Calculated properties

ωB97M-V//ωB97X-D3(BJ) run on the gas-phase dissociation GeFI2⁻ → GeI2 + F⁻ (remark: not checked against measurements) finished: dissociation energy at 0 K = 3.92 eV
HISS + one-dimensional multiphonon theory with HSE06 coupling run on InP, Ir_In defect, M_tot = 0 μ_B at q = +2, M_tot = 1 μ_B at q = +1 (remark: such values missed their lab check badly, and real capture can be far faster) finished: direct multiphonon capture cross-section at 300 K (hole capture at charge +1) = 1.1e-15 cm²